Compound, Case, Functional, Remark, Energy required to remove the adatom from the surface to vacuum as a free atom [eV]
single Ag adatom on β-Si3N4(10-10) with 4.5 NH2 and 4.5 NH per nm², unreacted with the surface, GGA-PBEsol, the same calculation in r2SCAN+rVV10 missed its lab check, 0.54
"lone In adatom on the CH3-terminated Si(111) surface, one CH3 per top-layer Si atom", unreacted with the surface, HSE06+D3(BJ)//r²SCAN+rVV10, the same calculation in r2SCAN+rVV10 missed its lab check, 0.39
single Mg adatom on uncoated TaC(100), unreacted with the surface, r²SCAN+rVV10, this method missed its lab check, 1.28
single Pd atom adsorbed on monolayer 1T-SnS2, unreacted with the surface, r²SCAN+rVV10, this method missed its lab check, 3.59
one Co atom on an otherwise adsorbate-free monoclinic ZrO2(-111) slab, unreacted with the surface, rev-vdW-DF2, the same calculation in r2SCAN+rVV10 missed its lab check; rests on an intact structure that is metastable against reacting with the surface, 1.79
single Ti adatom on uncoated RuAl(110), unreacted with the surface, GGA-PBEsol, the same calculation in r2SCAN+rVV10 missed its lab check, 6.57
single Zn adatom on α-cristobalite SiO2(101) with 4.9 single silanols per nm², unreacted with the surface, HSE06+D3(BJ)//r²SCAN+rVV10, the same calculation in r2SCAN+rVV10 missed its lab check, 0.28
Re_1 on Rh(111), unreacted with the surface, r²SCAN+rVV10, this method missed its lab check; the slab's magnetism may be an artefact, 5.20